First-principles data

crystal; space group; system; method; remark; result
Pt4Ni5; I4/mmm; -; DFT (PBEsol); -; "elastic constant C13 204.1 GPa; elastic constant C33 343.5 GPa; elastic constant C44 136.0 GPa; largest spin moment on one atom 0.774 μB; Poisson's ratio (Hill average) 0.325; longitudinal speed of sound in a polycrystal 4.916 km/s"
Ca3AuSn3Ge2; P-62m; -; PET-OMAD-S (machine-learned potential); without LO-TO splitting; highest zone-center phonon 196 cm⁻¹
BaNiO3; P63mc; point defect Ge_Ni, 1 out of 6; hybrid DFT (HSE06); -; "computed widest gap near the Fermi level 3.260 eV; computed gap between filled and empty levels 3.260 eV"
Co8BC3; C2/m; -; DFT (PBEsol); doubtful: it relaxed to a cell whose proportions differ from the given one's by over 8%; magnetic moment 0.06 μB per atom
AlNbO4(110) surface; C2/c; 8.6 Å thick layer; hybrid DFT (HSE06); -; computed smallest direct gap 3.909 eV
SnGeO4; Pmmm; -; DFT (r2SCAN); -; "lattice constant a 3.043 Å; lattice constant b 6.492 Å; lattice constant c 6.537 Å"
Cu3AsS4; I-42m; point defect Pd_As, 1 out of 4; DFT (PBEsol); -; "lattice constant a 5.234 Å; lattice constant c 10.36 Å; mean distance from the doped site to its 4 nearest neighbours 2.291 Å; change in volume per atom -0.458 %"
ScPt6In; P4/mmm; -; DFT (PBEsol); -; volume 15.6 Å³ per atom
CoCu3In6; P3m1; -; r2SCAN+rVV10; doubtful: it includes the strain energy of another functional's geometry; formation energy -0.01 eV per atom
MgPd4As2; P1; neutral Pd interstitial, 28-atom cell; hybrid DFT (HSE06); -; density of states within about 0.4 eV of the Fermi level 0.262 states/eV per atom
BaPdZnAl; R3m; -; PET-OMAD-S (machine-learned potential); -; bulk modulus 53 GPa
Sr3CoZnO6; R-3c; point defect Cu_Zn, 1 out of 4; DFT (r2SCAN); doubtful: the cells may differ in a second way, such as a distortion that only some of them made, so their differences needn't come from the stated change; "density of states within about 0.4 eV of the Fermi level 0.094 states/eV per atom; spin polarisation near the Fermi level -91.14 %; largest spin moment on one atom 0.868 μB"
Cd5HgSeTe5; P3m1; point defect Ga_Hg, 1 out of 4; hybrid DFT (HSE06); doubtful: it includes the strain energy of another functional's geometry; substitution energy 0.46 eV
CaAuZn2; P21/m; -; DFT (r2SCAN); -; volume 19.5 Å³ per atom
FeRh5Ga4(110) surface; P4/mmm; 4.2 Å thick layer; hybrid DFT (HSE06); doubtful; spin polarisation near the Fermi level -23.19 %
Ti5Ru3(110) surface; P4/mmm; 10.8 Å thick layer; DFT (r2SCAN); -; density of states within about 0.2 eV of the Fermi level 0.678 states/eV per atom